α-cristobalite SiO2(101) with 4.9 Q³ silanols/nm², Si atom (in C2H8NSi; bonded to 2 H and N, and to O of the surface) of the adsorbed product of the step O-SiH2(NEt2)* → O-SiH2(NHEt)* + CH2=CH2 (earlier: SiH2(NEt2)2 binds at O-H and loses NEt2 as HNEt2), adsorbate coverage of 0.61 per nm²; r²SCAN on r²SCAN+rVV10 geometries (remark: the product may have lower forms); Bader atomic charge q(Si) in the electronic ground state: 2.90 e; final-state Bader charge of Si, including the core-hole charge: 2.57 e; change in adsorbate Bader electron population from the ground state to the core-hole state (overestimates electron transfer): 0.23